First-principles data

| Formula | Space group | System | Theory | Lowest zone-center optical phonon frequency (negative if imaginary) [cm⁻¹] |
|---|---|---|---|---|
| A15 V3Si | Pm-3n | -3% uniaxial strain along [110], other dimensions held | HSE06 | -80.21 |